Simulation summary

CsCl-type RuAl Σ9 (221)[1-10] symmetric tilt grain boundary with interstitial B, areal solute density 1.25 atoms/nm² / r2SCAN meta-GGA (remark: not checked against measurements) / segregation energy from the same sort of site in bulk RuAl (negative if bound) (most stable site) -1.78 eV